{"compound": "amorphous In-Ga-Zn oxide (In:Ga:Zn = 2:3:1)", "system": "Ga atom (bonded to 4 O; 3.34 Å from the defect) at interstitial H (charge +1; as a hydroxyl; nearest metals Ga at 2.3 Å, Ga at 2.5 Å, Ga at 2.5 Å, Ga at 2.9 Å and Zn at 3.0 Å)", "method": "r²SCAN", "remark": "not checked against measurements; a learned potential made the glass; includes a lasting rearrangement of the glass; without the cell's charged background, about 0.2 eV higher per unit of positive charge; with the core hole its sign may differ", "initial-state Ga 1s binding-energy shift (relative to its element's mean in the defect-free film) [eV]": -0.03, "initial-state Ga 1s binding-energy shift (relative to the same atom without the defect) [eV]": 0.06}
{"compound": "gas-phase protolysis Pt(CH3)3Cp + CH3SH → Pt(CH3S)(CH3)2Cp + CH4", "method": "ωB97X-D3(BJ)", "Pt-C distance (reacting bond in the first reactant) [Å]": 2.05, "Pt-C Mayer bond order (reacting bond in the first reactant)": 0.94, "Hirshfeld charge on the Pt in the first reactant [e]": 0.49, "H-S distance (reacting bond in the second reactant) [Å]": 1.34, "H-S Mayer bond order (reacting bond in the second reactant)": 0.98}
{"compound": "wurtzite AlN", "space_group": "P63mc", "system": "Mg on Al's site next to interstitial H, charge 0, Cs symmetry, local vibrational mode: the 3rd highest of 3, a bend or wag of H across its bond to N", "method": "RPBE at r2SCAN's lattice", "harmonic wavenumber [cm-1]": 983}
{"compound": "amorphous As2Se3", "system": "one CH4 molecule, at one cell's lowest site, centred 2.63 Å from the nearest atom of the undisturbed glass, closest contact H to Se 2.70 Å", "method": "r2SCAN+rVV10", "remark": "not checked against measurements; a learned potential made the glass", "solution energy (from the free gas, negative if bound) [eV]": -0.01, "zero-point correction to the solution energy [eV]": 0.06}
{"compound": "aqueous cleavage of the Hf-O bond of Hf(OH)3-OZr(OH)3 (a cluster model of doped or mixed HfO2) by H3PO4", "system": "3 additional explicit H₂O, etchant at 1 mol L⁻¹, path starting with binding of the new group at the metal center", "method": "PBE0-D3(BJ)/SMD//B3LYP-D4", "remark": "this method missed its lab check; the metal has fewer neighbors than in many solids, so may react far more easily than its film; the metal may hold too few waters; ωB97M-V's barriers on metals are below measured ones; forms with a further bridge, which can be much lower, were left out", "Gibbs energy barrier at 25 °C (largest rise from the reactants or any minimum reached first, even off the path) [kJ/mol]": 57.3, "log10 of the Eyring rate per bond in s⁻¹ (25 °C, 1 mol/L of etchant)": 2.7}
{"compound": "decomposition of SiCl4* to SiCl3* + Cl* over Ni/Si-terminated NiSi(111) in the presence of coadsorbed CH2CHCH2 (1.7 nm⁻²)", "system": "A = 1.16 nm²", "method": "RPBE//rev-vdW-DF2", "remark": "DFT didn't follow the whole path; the reactant is unbound in this method, so this means little", "activation barrier from the adsorbed reactant [eV]": 0.84}
{"compound": "molybdenite (molybdenum disulfide)", "space_group": "No. 194", "system": "interstitial ruthenium", "method": "DD-RSH-CAM", "remark": "a lower state may be missing; less sure for a partly filled d or f shell; a charge may not be stable; this method missed its lab check", "transition level below conduction band (-1/-2) [eV]": 0.11}
{"compound": "amorphous indium zinc oxide with an atomic In:Zn ratio of 5:1", "system": "O atom (neighbours In at 2.14 Å (which has 6 O), In at 2.17 Å (5 O), In at 2.20 Å (6 O), In at 2.46 Å (6 O); 3.7 Å from the defect) at an O vacancy holding one H (charge -1; as H on metal; the missing O was bonded to 3 In; nearest metals In at 1.7 Å, In at 2.0 Å, In at 2.3 Å, In at 2.9 Å and Zn at 3.4 Å)", "method": "HSE06 ΔSCF on r2SCAN geometries", "remark": "not checked against measurements; a learned potential made the glass; the structure isn't a minimum in HSE06; it may ionize in a larger cell; metals trap two of the electrons, and in HSE06 such forms are almost never as stable as charge +1; without the cell's charged background, about 0.2 eV higher per unit of positive charge", "core-level O 1s binding-energy shift (relative to its element's mean in the defect-free film) [eV]": -0.42}
{"compound": "Hf(NEtMe)4 adsorbed on bare TiN(111), ending in Ti", "system": "coverage 0.68 per nm², reacted: split into HfC12H29N4 (on Ti) and 3 × H (on Ti), 4 C-H bonds opened and 1 Hf-H bond formed", "method": "vdW-DF2", "remark": "the same calculation in r2SCAN+rVV10 missed its lab check; other products may be lower", "reactive adsorption energy from the gas (negative if exothermic) [eV]": -6.35}
{"compound": "the gas-phase dissociation AsMe2(OiPr) → AsMe2 + OiPr", "method": "ωB97M-V//ωB97X-D3(BJ)", "remark": "not checked against measurements", "bond dissociation energy at 0 K [eV]": 3.11}
{"compound": "monoclinic gallium oxide", "system": "calcium-on-gallium substitution next to a nitrogen-on-oxygen substitution, charge +3, at a 6-fold site of Ga and a 3-fold site of O, C1 symmetry, local vibrational mode: the 2nd highest of 2, an asymmetric O-N-O stretch", "method": "r²SCAN", "share of the mode's kinetic energy (on the defect's N)": 0.61, "share of the mode's kinetic energy (on an O 1.37 Å from the defect's N)": 0.18, "share of the mode's kinetic energy (on an O 1.35 Å from the defect's N)": 0.12}
{"compound": "WC", "space_group": "P-6m2", "system": "Sb migration by the vacancy mechanism, on W's site, paired with a vacancy of W", "method": "r²SCAN", "remark": "not checked against measurements", "solute-vacancy binding energy (positive if they attract) [eV]": 0.64}